At the HSE06 hybrid DFT level, the Al-Zr pair (Al_Hf–Zr_Hf) in monoclinic HfO2 (charge 0, spin 1/2, about C1 symmetry, nucleus: Hf with 7 O at 2.04 to 2.29 Å, 2.29 Å from the atom with the most spin) (remark: a lower, rearranged state exists; the isotropic part lacks core polarization) shows a ¹⁷⁷Hf isotropic hyperfine parameter a_iso of -14.0 MHz and an axial part (A∥ − A_iso)/2 of the ¹⁷⁷Hf hyperfine tensor of -0.72 MHz.